First-principles data

HSE06 gives IrAg2In3 (space group P2/m, no. 10) a cell volume per atom of 19 Å³ per atom.
HSE06 gives CaMgZnAl (space group F-43m) (at 4.5 GPa) a minimum optical phonon frequency ω_min at the Γ point (imaginary modes negative) of 133.3 1/cm.
GAM predicts that Sn4Se3Te (space group R-3m) (+1.5% biaxial strain in the (0001) plane) has a cell volume per atom of 32 Å³ per atom.
vdW-DF-cx predicts that TeSe2 (space group Fdd2, no. 43) has a cell volume per atom of 27 Å³ per atom.
PBEsol gives CsKZnSiTe4 (space group I222, no. 23) a harmonic mean of the directional hole effective masses of 0.480 mₑ, a G_VRH of 9.54 GPa, a modulus of elasticity (Hill average) of 24.60 GPa, a highest phonon frequency at q = 0 for the cell used in the calculation of 348.9 1/cm, an excess enthalpy over a mechanical mixture of I-42m Cs2ZnSiTe4 and I-42m K2ZnSiTe4 of 9.749 meV/atom and a Voigt-Reuss-Hill Poisson ratio ν_VRH of 0.289.
PBEsol gives Ba2ZrPbO6 (space group Fm-3m, no. 225) (uniaxially strained by -0.5% along [111]) an E(ε) − E(0) of 0.217 meV/atom and a uniaxial normal stress (compression negative) of -0.923 GPa.
HSE06 predicts that ordered InSb0.25As0.75 (space group Pm-3m, no. 221) (remark: doubtful: it includes the strain energy of another functional's geometry) has an E_f of 0.0 eV per atom.
rev-vdW-DF2 predicts that CdI2-type hafnium disulphide (uniaxially strained by -1.5% along [11-20]) has a minimum optical phonon frequency ω_min at the Γ point (imaginary modes negative) of 147.4 1/cm, an average κ_L at 300 K of 12.52 W m-1 K-1, a phonon thermal conductivity perpendicular to the c-axis at 300 K of 17.20 W m-1 K-1, a c-axis phonon thermal conductivity κ_ph at T = 300 K of 3.142 W m-1 K-1 and an isotopically pure lattice thermal conductivity κ_pure at 300 K, averaged over x, y and z of 12.60 W m-1 K-1.